Within r2SCAN+rVV10, Cr-site Cu (Cu_{Cr}) in monoclinic Cr2La2C3 [No. 12] (1 in 8) is found to have a substitution energy of 1.03 eV.
Sn substituting for Ag in AgAlTe2 [I-42d] (1 in 8) was studied in r2SCAN+D3(BJ), where its substitution energy equals 2.35 eV.
In substituting for Al in Fe4AlSi3 [P4/mmm] (1 in 4) was studied in PBEsol, where its substitution energy equals 2.96 eV.
Within r2SCAN, Au substituting for Pt (site 2 of 3) in Pt3Al [P4/mbm] (1 in 24) is found to have a substitution energy of 0.56 eV.
Rb-site Sr (Sr_{Rb}) in cubic PtRb2H6 [No. 225] (1 in 16) was studied in PET-OMat-S (machine-learned potential), where its substitution energy equals -0.31 eV.
Sn substituting for V in CsVCl6 [F-43m] (1 in 4) was studied in PET-OMat-S (machine-learned potential), where its substitution energy equals 1.60 eV.
Sr substituting for Ba in BaPt2Ga2 [I4/mmm] (1 in 5) was studied in SG4 (remark: doubtful: it includes the strain energy of another functional's geometry), where its substitution energy equals -0.16 eV.
Within r2SCAN, Hf-site Sn (Sn_{Hf}) in cubic HfTi3CN3 [No. 221] (1 in 4) (remark: doubtful) is found to have a substitution energy of 6.57 eV.
Within r2SCAN, Ir substituting for Nb in palmierite-type Ba3Nb2O8 [R-3m] (1 in 4) is found to have a substitution energy of 9.41 eV.
Within r2SCAN+rVV10, Al substituting for Ga in orthorhombic LaGaO3 [Pnma] (1 in 8) is found to have a substitution energy of -3.15 eV.
Within r2SCAN, Sr-site Rb (Rb_{Sr}) in cubic TaTiSr2O6 [No. 225] (1 in 8) (remark: doubtful) is found to have a substitution energy of 1.55 eV.
Within BLYP, Ag-site Hg (Hg_{Ag}) in monoclinic Ag2La2O5 [No. 12] (1 in 8) (remark: doubtful: it includes the strain energy of another functional's geometry) is found to have a substitution energy of -0.33 eV.
Within r2SCAN, Zn-site Hg (Hg_{Zn}) in rhombohedral MnBi2ZnO6 [No. 146] (1 in 4) is found to have a substitution energy of 3.51 eV.
Within r2SCAN, Al-site Si (Si_{Al}) (12-fold site) in tetragonal Al3Co3Ti2 [No. 99] (1 in 12) is found to have a substitution energy of -0.18 eV.
Hf-site Sc (Sc_{Hf}) (site 2 of 2) in hexagonal Hf3SrAs4 [No. 194] (1 in 18) was studied in HSE06 (remark: doubtful: it includes the strain energy of another functional's geometry), where its substitution energy equals -0.98 eV.
Ga substituting for Ge in PdGeS3 [C2/m] (1 in 6) was studied in r2SCAN+rVV10, where its substitution energy equals 0.00 eV.
In-site Sc (Sc_{In}) in InSb (1 in 16) was studied in MACE-MPA-0 (machine-learned potential), where its substitution energy equals -0.35 eV.
Within PET-OMat-S (machine-learned potential), Rh-site Ag (Ag_{Rh}) (11-fold site) in tetragonal Rh5ZrSi [No. 123] (1 in 20) is found to have a substitution energy of 0.89 eV.
Within PET-MAD-S 1.6 (machine-learned potential), Cd substituting for Mg (site 1 of 3) in SrMg6Ga2 [P4/mmm] (1 in 24) is found to have a substitution energy of -0.33 eV.
Within LDA, Te substituting for Se (6-fold site) in Nb3Se4 [P63/m] (1 in 24) (remark: doubtful: it includes the strain energy of another functional's geometry) is found to have a substitution energy of 1.41 eV.
Hf-site Sb (Sb_{Hf}) in tetragonal Hf2Ge [No. 140] (1 in 16) was studied in r2SCAN+SOC (remark: doubtful: it includes the strain energy of another functional's geometry), where its substitution energy equals 2.11 eV.
Within LDA, Si substituting for Al (next to 6 Al, 6 Cu and 2 Ni) in Ir2NiCu2Al5 [Amm2] (1 in 20) (remark: doubtful: it includes the strain energy of another functional's geometry) is found to have a substitution energy of 0.88 eV.
Al-site Zn (Zn_{Al}) in cubic AlBa2SbO6 [No. 225] (1 in 4) was studied in PET-MAD-S 1.6 (machine-learned potential), where its substitution energy equals 4.82 eV.
S-site Se (Se_{S}) (site 4 of 5) in triclinic Ge4Sb4S5Te5 [No. 1] (1 in 10) was studied in r2SCAN+rVV10 (remark: doubtful: it includes the strain energy of another functional's geometry), where its substitution energy equals 0.01 eV.
Ca substituting for Ti in cubic TiS2 [Fd-3m] (1 in 16) was studied in HSE06 (remark: doubtful: it includes the strain energy of another functional's geometry), where its substitution energy equals 2.34 eV.
Li substituting for Cu in Cu2In2Sb [C2/m] (1 in 12) was studied in LDA (remark: doubtful: it includes the strain energy of another functional's geometry), where its substitution energy equals -1.12 eV.
Within MS0, Ir-site Au (Au_{Ir}) in monoclinic IrRuY4 [No. 15] (1 in 4) (remark: doubtful: it includes the strain energy of another functional's geometry) is found to have a substitution energy of -0.19 eV.
O-site N (N_{O}) in tetragonal Cd2La2PSbO2 [No. 99] (1 in 8) was studied in HSE06, where its substitution energy equals 4.34 eV.
As substituting for Si (site 6 of 8) in Mo2Co2Ni3Si8 [R3m] (1 in 24) was studied in optB88-vdW (remark: doubtful: it includes the strain energy of another functional's geometry), where its substitution energy equals 0.28 eV.
Ga-site Ge (Ge_{Ga}) (5-fold site) in tetragonal Ga6La [No. 125] (1 in 24) was studied in PET-MAD-S 1.6 (machine-learned potential) (remark: doubtful), where its substitution energy equals 0.39 eV.
O-site N (N_{O}) in rhombohedral BaB2PbO6 [No. 148] (1 in 24) was studied in HSE06, where its substitution energy equals 4.75 eV.
Within PET-OMat-S+D3(BJ) (machine-learned potential), Se substituting for Cu in chalcopyrite CuGaTe2 [I-42d] (1 in 16) is found to have a substitution energy of 1.52 eV.